First-principles data

ordered GaP0.5As0.5 (C2, monoclinic) by DFT-PBE → shear modulus (Hill average) 45.81 GPa, Young's modulus (Hill average) 112.4 GPa, Poisson's ratio (Hill average) 0.227, longitudinal speed of sound in a polycrystal 5.321 km/s, transverse speed of sound in a polycrystal 3.162 km/s, elastic Debye temperature 370.7 K
zinc-blende GaSb (F-43m) by PET-OMat-S (machine-learned potential) → shear modulus (Hill average) 30.07 GPa, Young's modulus (Hill average) 73.96 GPa, elastic constant C11 74.13 GPa, elastic constant C12 31.41 GPa, elastic constant C44 37.81 GPa, Poisson's ratio (Hill average) 0.230; vs experimental value: shear modulus 35.4 GPa (zincblende, isotropic polycrystal average), Young's modulus 76 GPa (sphalerite), C11 89.7 GPa (302 K, ultrasonic pulse-echo), C12 40.33 GPa (cubic, single crystal, 298 K), C44 43.3 GPa (zincblende, single crystal), Poisson's ratio 0.3 (sphalerite)
Se (Pm-3m, cubic) by PET-OMat-S (machine-learned potential) → shear modulus (Hill average) 4.16 GPa, Young's modulus (Hill average) 12.17 GPa, elastic constant C11 63.23 GPa, elastic constant C12 52.87 GPa, elastic constant C44 3.58 GPa, Poisson's ratio (Hill average) 0.464; vs experimental value: Se (amorphous): shear modulus 3.76 GPa (ultrasonic sound velocity), Young's modulus 9.62 GPa, Poisson's ratio 0.322 (293 K)
half-Heusler YNiSb by r²SCAN+rVV10 → shear modulus (Hill average) 63.37 GPa, Young's modulus (Hill average) 157.3 GPa, elastic constant C11 212.1 GPa, elastic constant C12 45.92 GPa, elastic constant C44 52.80 GPa, Poisson's ratio (Hill average) 0.241
Au2CdInSn (P-6m2, hexagonal) by SevenNet-l3i5 (machine-learned potential) → shear modulus (Hill average) 7.65 GPa, Young's modulus (Hill average) 22.02 GPa, elastic constant C11 66.93 GPa, elastic constant C12 55.91 GPa, elastic constant C13 54.64 GPa, elastic constant C33 82.05 GPa
MgZnO2 (Cmmm) by MACE-MPA-0 (machine-learned potential) → shear modulus (Hill average) 29.02 GPa, Young's modulus (Hill average) 79.67 GPa
α-SnO (P4/nmm, tetragonal) by rVV10 → shear modulus (Hill average) 22.15 GPa, Young's modulus (Hill average) 55.90 GPa, elastic constant C11 89.58 GPa, elastic constant C12 80.31 GPa, elastic constant C13 16.26 GPa, elastic constant C33 32.95 GPa
ordered NaTa0.5Nb0.5O3 (R3, rhombohedral) by MACE-MPA-0 (machine-learned potential) → shear modulus (Hill average) 57.67 GPa, Young's modulus (Hill average) 147.4 GPa, elastic constant C11 208.4 GPa, elastic constant C12 68.79 GPa, elastic constant C13 64.19 GPa, elastic constant C33 186.8 GPa
ordered InP0.2As0.8 (R3m, rhombohedral) by PET-MAD-S 1.6 (machine-learned potential) → shear modulus (Hill average) 24.73 GPa, Young's modulus (Hill average) 64.86 GPa, elastic constant C11 96.38 GPa, elastic constant C12 40.59 GPa, elastic constant C13 34.61 GPa, elastic constant C33 103.8 GPa
Mg2CdZn3O6 (P3m1, trigonal) by DFT-PBEsol → shear modulus (Hill average) 72.36 GPa, Young's modulus (Hill average) 189.8 GPa, elastic constant C11 274.2 GPa, elastic constant C12 118.1 GPa
MgZn7S6Se2 (P3m1) by PET-OMat-S (machine-learned potential) → shear modulus (Hill average) 29.26 GPa, Young's modulus (Hill average) 75.97 GPa, elastic constant C11 105.0 GPa, elastic constant C12 46.60 GPa, elastic constant C13 35.45 GPa, elastic constant C33 119.8 GPa
In2CS (P3m1, trigonal) by PET-MAD-S 1.6+D3(BJ) (machine-learned potential) → shear modulus (Hill average) 31.70 GPa, Young's modulus (Hill average) 83.48 GPa, elastic constant C11 145.9 GPa, elastic constant C12 54.73 GPa, elastic constant C13 36.86 GPa, elastic constant C33 137.3 GPa
InGaAlAs3 (P3m1, trigonal) by MACE-MPA-0+D3(BJ) (machine-learned potential) → shear modulus (Hill average) 27.45 GPa, Young's modulus (Hill average) 72.53 GPa, elastic constant C11 114.9 GPa, elastic constant C12 49.14 GPa, elastic constant C13 38.47 GPa, elastic constant C33 125.8 GPa
Ni4InSb (P-6m2) by PET-OMat-S (machine-learned potential) → shear modulus (Hill average) 30.91 GPa, Young's modulus (Hill average) 86.53 GPa, elastic constant C11 211.1 GPa, elastic constant C12 169.0 GPa, elastic constant C13 69.53 GPa, elastic constant C33 261.8 GPa
Be2CdZnTeSe3 (Cm) by PET-OMat-S (machine-learned potential) → shear modulus (Hill average) 29.41 GPa, Young's modulus (Hill average) 75.01 GPa, highest zone-centre vibration of the computed cell 493.1 cm⁻¹, energy of mixing from Be2CdZnTe4 and Be2CdZnSe4 in the Cm structure 0.706 meV/atom
MgFeF4 (Cmmm, orthorhombic) by PET-OMat-S (machine-learned potential) → shear modulus (Hill average) 38.35 GPa, Young's modulus (Hill average) 101.0 GPa